{"compound": "Li4SO", "space_group": "P4/mmm", "method": "DFT-PBE", "remark": "doubtful: the cell and its end members may not have kept one structure", "mixing energy relative to Li₂O and Li₂S in the Fm3̄m structure [meV/atom]": 120.8}